Simulation summary

Calculations on the (100) surface of VCoCu (space group I4mm) (6.0 Å thick layer) with DFT (PBE) yield an E<sub>vac</sub> − E<sub>F</sub> of 4.26 eV. With DFT (r2SCAN), we obtain for the (10-10) surface of PtSb2 (space group P-3m1) (6.9 Å film) an E<sub>vac</sub> − E<sub>F</sub> of 4.63 eV. With DFT (r2SCAN), we obtain for the (100) surface of NbWO4 (space group P-421m) (4.9 Å film) an E<sub>vac</sub> − E<sub>F</sub> of 4.58 eV. Calculations on the (0001) surface of MoSn<sub>2</sub> (space group P6<sub>2</sub>22) (7.4 Å thick layer) with DFT (PBE) yield an E<sub>vac</sub> − E<sub>F</sub> of 4.32 eV. With DFT-LDA, we obtain for the (11-20) surface of hcp metallic silver (4.4 Å thick layer) an E<sub>vac</sub> − E<sub>F</sub> of 4.69 eV. Measurements on Ag (Fm-3m) find a work function of 4.31 eV (zero-temperature intercept of linear fit in T). With DFT-LDA, we obtain for the (100) surface of YNi2Si2 (space group I4/mmm) (4.0 Å film) an E<sub>vac</sub> − E<sub>F</sub> of 4.41 eV. Calculations on the (110) surface of zincblende gallium bismide (space group F-43m) (13.4 Å thick layer) with RPBE yield an E<sub>vac</sub> − E<sub>F</sub> of 3.91 eV. Calculations on the (11-20) surface of PtSeTe (space group P3m1) (9.8 Å film) with DFT-LDA yield an E<sub>vac</sub> − E<sub>F</sub> of 5.23 eV. Calculations on a freestanding sheet of HfZrSe<sub>3</sub>Te (space group Pm) (1-layer) with DFT (PBE) yield an E<sub>vac</sub> − E<sub>F</sub> of 4.90 eV. With DFT-LDA, we obtain for the (100) surface of WMnAs (space group P4/nmm) (9.4 Å thick layer) (remark: doubtful) an E<sub>vac</sub> − E<sub>F</sub> of 4.73 eV. Calculations on the (11-20) surface of Nb<sub>3</sub>CN<sub>2</sub> (space group P-6m2) (4.5 Å thick layer) with r²SCAN+D3(BJ) yield an E<sub>vac</sub> − E<sub>F</sub> of 3.87 eV. With DFT (PBEsol), we obtain for the (11-20) surface of RhCo (space group R-3m) (5.2 Å thick layer) an E<sub>vac</sub> − E<sub>F</sub> of 4.62 eV. Calculations on a freestanding sheet of NiO (nickelous oxide) with DFT (PBE) yield an E<sub>vac</sub> − E<sub>F</sub> of 4.91 eV. With DFT (PBEsol), we obtain for the (100) surface of BaMgGe (space group P4/nmm) (9.3 Å thick layer) an E<sub>vac</sub> − E<sub>F</sub> of 2.61 eV. With DFT (r2SCAN), we obtain for the (010) surface of TiPtSi (space group Pnma) (7.6 Å film) an E<sub>vac</sub> − E<sub>F</sub> of 4.71 eV. With DFT (PBE), we obtain for the (010) surface of orthorhombic molybdenum nickel boride (6.7 Å thick layer) an E<sub>vac</sub> − E<sub>F</sub> of 5.06 eV.